Calculated properties

| Formula | Space group | Functional | Result |
|---|---|---|---|
| rhombohedral LaAl₂BO₆ | No. 155 | GGA-PBE | electron band mass 0.44 m₀ |
| Li4NiF7 | F-43m | GGA-PBE | min. optical phonon freq. at Γ (imag. as negative) -194.2 cm^-1 |